Formula	System	Functional	Remark	Result
H-covered GaN(0001) with a 2×2 N-adatom reconstruction	neutral Sn atom on Ga's site, 1.05 nm² cell	rev-vdW-DF2//r²SCAN+rVV10	r2SCAN+rVV10 missed its lab check; the dopant has lost some of that site's bonds; the polar slab has an unscreened field	fifth-to-third atomic layer segregation energy ΔE_seg (negative when energetically favored) -0.79 eV
H-covered 4H-SiC(000-1)	neutral S atom on C's site, 0.98 nm² cell	rev-vdW-DF2//r²SCAN+rVV10	r2SCAN+rVV10 missed its lab check; includes a rearrangement of the surface	segregation energy from the fifth atomic layer to the third atomic layer (negative if favourable) -0.17 eV